With RPBE//r²SCAN+rVV10, we obtain for the etch step (*O)Si(CH3)3 + HF(g) + NH3(g) → (*O)SiF(CH3)2 + CH4(g) + NH3(g) (HF replacing CH3, with NH3 as the proton's relay) on trimethylsilylated α-cristobalite SiO2(101) with 2.4 OSiMe3 and 2.4 OH per nm² (1.63 nm² cell) (remark: r2SCAN+rVV10 missed its lab check on barriers; a higher saddle may lie on the way) an activation barrier relative to the adsorbed state of 2.22 eV, a transition state energy with respect to the separated reactants of 1.71 eV and a barrier for the reverse step, starting from the adsorbed products of 3.51 eV.

Calculations on the reaction Si3H8(g) + H* → Si2H5* + SiH4(g) (exchange with a surface group; the molecule's Si atom gives one of its own H atoms to the leaving group, and takes the surface's) at a surface Si atom on hydrogen-terminated Si(111) surface (1.15 nm² cell) with HSE06-D3(BJ)//r²SCAN+rVV10 (remark: not checked against measurements; the saddle covers only part of the step) yield an energy barrier relative to the adsorbed reactants of 1.66 eV, a TS energy relative to isolated reactants of 1.19 eV, a ΔE‡_rev (adsorbed products → TS) of 1.98 eV and an overall kinetic barrier (largest E_later − E_earlier over all pairs of states, counting desorption) of 1.66 eV.